Computed values

| Compound | Space group | System | Theory | Result |
|---|---|---|---|---|
| monoclinic ZnGePSb | No. 9 | - | HSE06 hybrid DFT | mean distance from Ge to its 4 nearest neighbours 2.493 Å |
| monoclinic Na4SiGeO6 | No. 8 | 1 + 1 superlattice | HSE06 hybrid DFT | mean distance from Ge to its 4 nearest neighbours 1.757 Å; mean distance from Si to its 4 nearest neighbours 1.642 Å |
| triclinic Zn2SiGeP2Sb2 | No. 1 | 2 + 2 superlattice | HSE06 hybrid DFT | mean distance from Ge to its 4 nearest neighbours 2.488 Å |
| monoclinic ordered PbSi2.5Ge2.5 | No. 6 | 1 + 1 superlattice | r2SCAN meta-GGA | mean distance from Ge to its 4 nearest neighbours 2.497 Å; mean distance from Si to its 4 nearest neighbours 2.457 Å |
| orthorhombic Cd2SiGeN4 | No. 17 | 2 + 2 superlattice | HSE06 hybrid DFT | mean distance from Ge to its 4 nearest neighbours 1.853 Å |
| monoclinic TiGeO4 | No. 4 | 2 + 2 superlattice | r2SCAN meta-GGA | mean distance from Ge to its 4 nearest neighbours 1.746 Å; mean distance from Ti to its 4 nearest neighbours 1.811 Å |
| triclinic Cu4SnGeS6 | No. 1 | 2 + 2 superlattice | GGA-PBEsol | mean distance from Ge to its 4 nearest neighbours 2.294 Å |
| monoclinic Ag4SiGeS2Te4 | No. 8 | 1 + 1 superlattice | HSE06 hybrid DFT | mean distance from Ge to its 4 nearest neighbours 2.459 Å; mean distance from Si to its 4 nearest neighbours 2.350 Å |